HSE06 on r2SCAN geometries predicts that an O atom (bonded to 2 Ga and 1 Zn; to 2 Ga and 2 Zn without the defect; 2.44 Å from the defect) at an O vacancy holding two H (charge +2; as one H on metal and a hydroxyl; the missing O was bonded to 2 Ga and 1 Zn; nearest metals Ga at 1.7 Å, Ga at 1.9 Å, In at 4.0 Å, Ga at 4.0 Å and Zn at 4.2 Å) in underdense amorphous InGaZnO4 of density 5.24 g/cm³ (remark: such values missed their lab check; a learned potential made the glass; the sign means little, as η is near 1) has a nuclear quadrupole coupling constant C_Q of ¹⁷O of -4.65 MHz.
LAK on r2SCAN geometries predicts that an O atom (bonded to 1 In and 2 Zn; 3.61 Å from the defect) at interstitial H (charge -1; as a hydroxyl; nearest metals Zn at 2.4 Å, Zn at 2.4 Å, Zn at 2.5 Å, In at 2.8 Å and In at 2.9 Å) in amorphous In-Ga-Zn oxide (In:Ga:Zn = 3:1:2) (remark: such values missed their lab check; a learned potential made the glass; metals trap two of the electrons, and in HSE06 such forms are almost never as stable as charge +1) has a nuclear quadrupole coupling constant C_Q of ¹⁷O of 2.48 MHz.
HSE06 on r2SCAN geometries predicts that an O atom (bonded to 2 Ga at 1.80 to 1.82 Å) in a-In–Ga–Zn–O with cation ratio In:Ga:Zn = 1:3:2 (undefected host, quenched structure no. 7) (remark: such values missed their lab check; a learned potential made the glass) has a nuclear quadrupole coupling constant C_Q of ¹⁷O of 6.10 MHz.